Task: estimate the HSE06-D3(BJ)//r²SCAN+rVV10 result for the reaction SiHCl3(g) → SiCl3* + H* (dissociative adsorption) at two neighbouring rebonded atoms at a step's foot (bare Si and bare Si) on stepped silicon (001)-(2×1) surface, rebonded SB edge structure, all other surface sites capped by H (4.73 nm² cell) (remark: r2SCAN+rVV10 missed its lab check on barriers).
Answer: E_a (relative to the adsorbed state) 0.03 eV, TS energy vs. separated reactants -0.51 eV, ΔE‡_rev 2.43 eV and overall energy barrier (largest rise from any state to a later one) 0.03 eV

Task: estimate the rev-vdW-DF2//r²SCAN+rVV10 result for the reaction O-TaCl4* + BH3 → O-TaHCl3* + BH2Cl (ligand swap with a co-reactant; following O-H* + TaCl5 → O-TaCl4* + HCl; the grafted Ta is bonded to one O and one OH of the surface) on α-cristobalite SiO2(101) with 4.9 Q3 silanols (single Si-OH) per nm² (1.63 nm² cell) (remark: not checked against measurements; the saddle may be that of another motion).
Answer: E_a (relative to the adsorbed state) 1.12 eV, TS energy vs. separated reactants 0.28 eV, barrier for the back reaction of the adsorbed products 0.40 eV and E_a,overall incl. desorption (largest energy increase from any state to a later one) 1.32 eV

Q: What does optB88-vdW//r²SCAN+rVV10 give for the reaction N-H* + HfCl4 → N-HfCl3* + HCl on a-Si3N4 with an areal density of 4.3 per nm² for NH2 and 4.3 per nm² for NH (1.16 nm² cell) (remark: r2SCAN+rVV10 missed its lab check on barriers; its edge-sharing tetrahedra may be unusually reactive; one patch of a glass that a learned potential made; the slab has a lower form)?
A: The activation energy E_a referenced to the adsorbed state is 0.80 eV and the apparent activation energy relative to the separated reactants is -1.22 eV.

Q: What does r²SCAN+rVV10 give for the etch step F2(g) → F (on a further Si and a further Ge) + F (on its neighbour Si), with the surface's Si-Ge parted (the first reaction of F2 near the Ge-Si dimer bond of (*Ge)2(*SiH)GeH) on Si0.5Ge0.5(100) 2×1 with a single H bonded to each dimer atom (1.22 nm² cell) (remark: this method missed its lab check on barriers; another bond may react more easily; no saddle was found; one random arrangement of the alloy)?
A: The barrier height measured from the initial state of the reaction path is 0.00 eV.